{"compound": "rhombohedral Co₃PtSi₄", "space_group": "R3, rhombohedral", "system": "at the lattice parameters of Co₃NiSi₄", "method": "GGA-PBEsol", "phonon-limited resistivity at 300 K [μΩ cm]": 31.5}
{"compound": "tetragonal Al₄Ni₅Sc", "space_group": "P4/mmm, tetragonal", "method": "GGA-PBEsol", "phonon-limited resistivity at 300 K [μΩ cm]": 9.7}
{"compound": "rhombohedral CIrV₂", "space_group": "R3̄m, rhombohedral", "method": "r²SCAN", "phonon-limited resistivity at 300 K [μΩ cm]": 25.0}
{"compound": "BaCuGa", "space_group": "P-6m2", "system": "on the lattice of BaPdGa", "method": "GGA-PBEsol", "phonon-limited resistivity at 300 K [μΩ cm]": 59.8}
{"compound": "tetragonal AuCu₂Zn₅", "space_group": "I4/mmm, tetragonal", "method": "GGA-PBEsol", "remark": "doubtful", "phonon-limited resistivity at 300 K [μΩ cm]": 5.2}
{"compound": "hexagonal CaIn₂Pd₄Y", "space_group": "P6̄m2, hexagonal", "method": "r²SCAN", "phonon-limited resistivity at 300 K [μΩ cm]": 13.5}
{"compound": "hexagonal HfPd₂Zn", "space_group": "P6₃/mmc, hexagonal", "method": "GGA-PBEsol", "phonon-limited resistivity at 300 K [μΩ cm]": 18.1}
{"compound": "cubic AgSc₂Sn", "space_group": "Fm3̄m, cubic", "method": "r²SCAN", "remark": "doubtful: two programs disagree under PBEsol", "phonon-limited resistivity at 300 K [μΩ cm]": 91.4}
{"compound": "Sc2Hf3N4", "space_group": "P-3m1", "method": "GGA-PBEsol", "phonon-limited resistivity at 300 K [μΩ cm]": 75.1}
{"compound": "tetragonal AgGaTi", "space_group": "P4/nmm, tetragonal", "method": "GGA-PBEsol", "phonon-limited resistivity at 300 K [μΩ cm]": 47.1}
{"compound": "orthorhombic AuGeLa₂", "space_group": "Amm2, orthorhombic", "method": "GGA-PBEsol", "phonon-limited resistivity at 300 K [μΩ cm]": 120.9}
{"compound": "cubic CdPt₃", "space_group": "Pm3̄m, cubic", "system": "at the lattice parameters of Pt₃In", "method": "r²SCAN", "phonon-limited resistivity at 300 K [μΩ cm]": 13.3}
{"compound": "LaZn2Al2", "space_group": "P4/mmm", "system": "on the lattice of SrZn2Al2", "method": "GGA-PBEsol", "phonon-limited resistivity at 300 K [μΩ cm]": 16.2}
{"compound": "beta″-Al₃Mg", "method": "GGA-PBEsol", "phonon-limited resistivity at 300 K [μΩ cm]": 4.0}
{"compound": "orthorhombic MoSi₂Ti₃", "space_group": "Cmmm, orthorhombic", "method": "r²SCAN", "phonon-limited resistivity at 300 K [μΩ cm]": 55.9}
{"compound": "hexagonal CaPdTe", "space_group": "P6̄m2, hexagonal", "method": "GGA-PBEsol", "phonon-limited resistivity at 300 K [μΩ cm]": 75.0}
{"compound": "tetragonal Ag₂AuIn", "space_group": "I4/mmm, tetragonal", "method": "GGA-PBEsol", "phonon-limited resistivity at 300 K [μΩ cm]": 6.0}
{"compound": "Mo5IrAl2", "space_group": "P-4m2", "method": "r²SCAN", "phonon-limited resistivity at 300 K [μΩ cm]": 27.5}
{"compound": "LuScGe2", "space_group": "Amm2", "method": "r²SCAN", "phonon-limited resistivity at 300 K [μΩ cm]": 23.5}
{"compound": "orthorhombic Al₂Cu₂MgNiZr₃", "space_group": "Amm2, orthorhombic", "method": "r²SCAN", "phonon-limited resistivity at 300 K [μΩ cm]": 67.8}
{"compound": "monoclinic Al₅Co₂", "space_group": "C2/m, monoclinic", "method": "r²SCAN", "phonon-limited resistivity at 300 K [μΩ cm]": 20.1}
{"compound": "WRuRhPt", "space_group": "Pmmm", "method": "r²SCAN", "phonon-limited resistivity at 300 K [μΩ cm]": 23.9}
{"compound": "Mo2SiP", "space_group": "P4mm", "method": "GGA-PBEsol", "phonon-limited resistivity at 300 K [μΩ cm]": 16.2}
{"compound": "orthorhombic MoNbSi₆W", "space_group": "Fmm2, orthorhombic", "method": "GGA-PBEsol", "phonon-limited resistivity at 300 K [μΩ cm]": 19.1}